crystal & space group & case & theory & result \\
\hline
2H-WTe2 & P63/mmc & -0.8% uniaxial strain along [0001] & rVV10 & E$_{strained}$ − E$_{unstrained}$ 0.268 meV atom⁻¹; uniaxial tensile stress (negative in compression) -0.398 GPa \\
GaAlPAs & No. 160 & uniaxial strain ∥ [0001]: -3%, transverse dimensions constant & r2SCAN & E$_{strained}$ − E$_{unstrained}$ 10.80 meV atom⁻¹; uniaxial tensile stress (negative in compression) -5.362 GPa \\
TeO2 & Fdd2 & +4.5% shear strain between [100] and [010] & r2SCAN & E$_{strained}$ − E$_{unstrained}$ 11.06 meV atom⁻¹; shear stress τ 4.957 GPa \\
3C-SiC & No. 216 & (111) in-plane biaxial strain of +1% & r2SCAN & E$_{strained}$ − E$_{unstrained}$ 3.835 meV atom⁻¹; average in-plane stress (tensile positive) 5.938 GPa \\
TiSi$_{3}$C$_{4}$ & No. 156 & uniaxial [1-100] strain of +2.4% & GAM & E$_{strained}$ − E$_{unstrained}$ 7.253 meV atom⁻¹; uniaxial tensile stress (negative in compression) 9.089 GPa \\
Mg5S4Te & I-4m2 & +2% biaxial strain in the (001) plane, other dimensions held & r2SCAN & E$_{strained}$ − E$_{unstrained}$ 6.999 meV atom⁻¹; average in-plane stress (tensile positive) 2.189 GPa \\
Sc$_{2}$InAlN$_{4}$ & No. 160 & (0001) in-plane biaxial strain of +0.75% & PET-OMAD-S (machine-learned potential) & E$_{strained}$ − E$_{unstrained}$ 1.660 meV atom⁻¹; average in-plane stress (tensile positive) 3.297 GPa \\
K$_{4}$H$_{2}$ClBr & No. 10 & (001) in-plane biaxial strain of +3% & r2SCAN & E$_{strained}$ − E$_{unstrained}$ 4.016 meV atom⁻¹; average in-plane stress (tensile positive) 0.725 GPa \\